DFT results

We ran r2SCAN on a Zn atom (bonded to 4 O; 2.27 Å from the defect) at interstitial H (charge -1; as H on metal; nearest metals In at 1.8 Å, Zn at 1.9 Å, Zn at 2.1 Å, Zn at 2.3 Å and In at 3.2 Å) in a-InGaZnO4 cooled at a rate of 3 × 10¹² K/s (remark: not checked against measurements; a learned potential made the glass; usually not the lowest form at this charge; includes a lasting rearrangement of the glass; without the cell's charged background, about 0.2 eV higher per unit of positive charge; with the core hole its sign may differ) and found that its initial-state Zn 1s binding-energy shift (relative to its element's mean in the defect-free film) is 0.00 eV and its initial-state Zn 1s binding-energy shift (relative to the same atom without the defect) is -0.13 eV.